DFT results

Formula	Symmetry	Method	Computed energy band gap [eV]
Bi2InSb3Te9	Cm	r2SCAN+D4	0.0